Computed values

[r2SCAN+rVV10] cubic Ra4PtSe3 (Pm-3m, #221): lowest optical phonon frequency = 35 cm⁻¹, highest Γ-point phonon frequency including LO–TO splitting = 149 cm⁻¹
[r2SCAN+rVV10] monoclinic Zr(OH)2F2·5H2O (P2/c, #13): lowest optical phonon frequency = -101 cm⁻¹, highest Γ-point phonon frequency including LO–TO splitting = 3748 cm⁻¹
[r2SCAN+rVV10] monoclinic ZrSn2S6 (C2/m, #12): lowest optical phonon frequency = 40 cm⁻¹, highest Γ-point phonon frequency including LO–TO splitting = 356 cm⁻¹
[DFT (r2SCAN)] orthorhombic Sc3RuC4 (Immm, #71): lowest optical phonon frequency = 188 cm⁻¹, highest zone-centre vibrational wavenumber excluding the longitudinal-optical (LO) shift = 1146 cm⁻¹, root-mean-square vibrational frequency = 482 cm⁻¹
[r2SCAN+D4] orthorhombic titanyl sulfate (Cmc2_1, #36): lowest optical phonon frequency = 88 cm⁻¹, highest Γ-point phonon frequency including LO–TO splitting = 1285 cm⁻¹, combined spectral width of the hyperbolic regions = 909 cm⁻¹, wavenumber of the lowest infrared-active vibration = 132 cm⁻¹
[r2SCAN+rVV10] orthorhombic RbBa2LuS4 (Cmmm, #65): lowest optical phonon frequency = 60 cm⁻¹, maximum phonon frequency ω_max = 282 cm⁻¹
[r2SCAN+rVV10] tetragonal LiTlTe2 (I-42d, #122): lowest optical phonon frequency = 32 cm⁻¹, highest Γ-point phonon frequency including LO–TO splitting = 340 cm⁻¹
[r2SCAN+rVV10] 3R-WS2 (R3m): lowest optical phonon frequency = 299 cm⁻¹, highest Γ-point phonon frequency including LO–TO splitting = 438 cm⁻¹
[r2SCAN+rVV10] Cu2ZrSeI4 (I4): lowest optical phonon frequency = 53 cm⁻¹, highest Γ-point phonon frequency including LO–TO splitting = 283 cm⁻¹
[r2SCAN+rVV10] K2Pd3Te4 (R-3m): lowest optical phonon frequency = 56 cm⁻¹, highest Γ-point phonon frequency including LO–TO splitting = 217 cm⁻¹
[r2SCAN+rVV10] monoclinic Sc(SCN)S (P2_1/m, #11): lowest optical phonon frequency = -15 cm⁻¹, highest Γ-point phonon frequency including LO–TO splitting = 2021 cm⁻¹
[r2SCAN+rVV10] cubic Cs2TlBiCl6 (Fm-3m, #225): lowest optical phonon frequency = -47 cm⁻¹, maximum phonon frequency ω_max = 277 cm⁻¹
[r2SCAN+rVV10] monoclinic Mg3B2C4N4 (C2/m, #12): lowest optical phonon frequency = 83 cm⁻¹, highest Γ-point phonon frequency including LO–TO splitting = 2021 cm⁻¹, combined spectral width of the hyperbolic regions = 426 cm⁻¹, wavenumber of the lowest infrared-active vibration = 83 cm⁻¹
[r2SCAN+rVV10] orthorhombic Ta3O7F (Pmmn, #59): lowest optical phonon frequency = 22 cm⁻¹, highest Γ-point phonon frequency including LO–TO splitting = 976 cm⁻¹
[r2SCAN+rVV10] trigonal BaLaAgCl6 (P3, #143): lowest optical phonon frequency = -2 cm⁻¹, maximum phonon frequency ω_max = 236 cm⁻¹
[r2SCAN+rVV10] ZrOF2·2H2O (Pnnm): lowest optical phonon frequency = -53 cm⁻¹, highest Γ-point phonon frequency including LO–TO splitting = 3397 cm⁻¹
[r2SCAN+rVV10] tetragonal Cs3Sn2Br7 (I4/mmm, #139): lowest optical phonon frequency = 17 cm⁻¹, highest Γ-point phonon frequency including LO–TO splitting = 163 cm⁻¹, in-phase vibration frequency of Cs and its periodic replicas = 42 cm⁻¹
[r2SCAN+rVV10] hexagonal barium chloride (P-62m, #189): lowest optical phonon frequency = 47 cm⁻¹, highest Γ-point phonon frequency including LO–TO splitting = 231 cm⁻¹, combined spectral width of the hyperbolic regions = 73 cm⁻¹
[r2SCAN+rVV10] Ba3I5Cl (Amm2): lowest optical phonon frequency = -33 cm⁻¹, maximum phonon frequency ω_max = 146 cm⁻¹
[r2SCAN+rVV10] trigonal Ba2SeCl2 (P-3m1, #164): lowest optical phonon frequency = 65 cm⁻¹, maximum phonon frequency ω_max = 208 cm⁻¹
[r2SCAN+rVV10] tetragonal niobium oxytrichloride (P-42_1m, #113): lowest optical phonon frequency = 26 cm⁻¹, highest Γ-point phonon frequency including LO–TO splitting = 869 cm⁻¹
[DFT (r2SCAN)] tetragonal Li2V8Au3H7 (I-4m2, #119): lowest optical phonon frequency = 37 cm⁻¹, highest zone-centre vibrational wavenumber excluding the longitudinal-optical (LO) shift = 1580 cm⁻¹, in-phase vibration frequency of H and its periodic replicas = 1282 cm⁻¹
[r2SCAN+rVV10] rhombohedral thallium bismuth telluride (R-3m, #166): lowest optical phonon frequency = 45 cm⁻¹, highest Γ-point phonon frequency including LO–TO splitting = 129 cm⁻¹, in-phase vibration frequency of Tl and its periodic replicas = 44 cm⁻¹
[r2SCAN+rVV10] tetragonal ordered K0.5Na0.5AlTe2 (I-4, #82): lowest optical phonon frequency = 38 cm⁻¹, highest Γ-point phonon frequency including LO–TO splitting = 356 cm⁻¹, in-phase vibration frequency of Na and its periodic replicas = 114 cm⁻¹